amorphous InGaZnO$_{4}$ (a-InGaZnO$_{4}$), O atom (bonded to 2 In and 1 Ga; 2.74 Å from the defect) at an O vacancy (charge +2; the missing O was bonded to 1 In, 1 Ga and 1 Zn; nearest metals In at 2.1 Å, Ga at 2.3 Å, Zn at 2.4 Å, In at 3.0 Å and In at 3.4 Å); r²SCAN (remark: such values missed their lab check; a learned potential made the glass); ¹⁷O quadrupolar coupling constant C_Q 3.03 MHz; EFG asymmetry parameter η 0.58